Compound, Space group, Functional, Linear birefringence, Refraction index, experimental value
aluminium nitride, "Fm-3m, No. 225", "r²SCAN, of the electrons alone, at long wavelengths", 0.000, 2.179, "AlN (wurtzite, P63mc): refractive index = 2.2 (300 K)"